DFT results

| compound | space group | experiment | theory | calculated band gap [eV] |
|---|---|---|---|---|
| CuInTe2 (copper indium ditelluride) | #122 | band gap = 0.95 eV (chalcopyrite, 298 K) | HSE06+D3 | 1.21 |